Computed values

compound, space group, case, method, result
Cl₂HfN₂Ti, "Pmm2, orthorhombic", -, WC, "calculated direct gap E_g,dir 0.947 eV"
ordered Zr₀.₅Ti₀.₅S₂, "P4̄m2, tetragonal", at p = 4 GPa, GFN1-xTB (tight binding), mean atomic volume 17.8 Å3/atom